Simulation summary

formula  space group  case  theory  remark  result
Mn3Zn2Tl  #123  -  DFT (r2SCAN)  -  density of states within about 0.2 eV of the Fermi level 0.454 states/eV per atom; spin polarisation near the Fermi level -43.45 %; largest spin moment on one atom 3.853 μB
CoPt2RuSi4  #6  at 6 GPa  DFT (PBEsol)  -  density of states within about 0.2 eV of the Fermi level 0.305 states/eV per atom; largest spin moment on one atom 0.000 μB
Hf2VWSi4  Pmmm  -  DFT (PBE)  -  density of states within about 0.2 eV of the Fermi level 0.713 states/eV per atom
Y2AlSi2  #71  +0.75% biaxial strain in the (001) plane  DFT (PBE)  -  density of states within about 0.2 eV of the Fermi level 0.476 states/eV per atom
In3Sb  #25  -1.2% biaxial strain in the (100) plane  DFT (PBEsol)  doubtful  density of states within about 0.2 eV of the Fermi level 0.503 states/eV per atom; mean Fermi velocity 7.852 10⁵ m/s; energy relative to the unstrained cell 2.010 meV/atom
rutile-type WO2  -  -3% biaxial strain in the (110) plane, other dimensions held  optB88-vdW  -  density of states within about 0.2 eV of the Fermi level 0.211 states/eV per atom
RuPdIr2Ge4  #6  -  DFT (PBEsol)  -  density of states within about 0.2 eV of the Fermi level 0.394 states/eV per atom
VN  #194  -1% biaxial strain in the (0001) plane  DFT (PBEsol)  -  density of states within about 0.2 eV of the Fermi level 0.354 states/eV per atom; mean Fermi velocity 2.784 10⁵ m/s; energy relative to the unstrained cell 4.081 meV/atom; mean in-plane stress, positive in tension -7.943 GPa